| Crystal | System | Functional | Remark | Relaxation volume for q = -2, E_F at the VBM [Å³] | Charge-state -2 relaxation volume, Fermi level pinned to the conduction band edge [Å³] |
|---|---|---|---|---|---|
| 4H-SiC | complex formed by a B substitutional on Si and a Si vacancy, in the most stable geometry along its diffusion pathway | PBEsol | a rival form or path lies close; the pair may not be bound; not checked against measurements | -4.2 | -4.6 |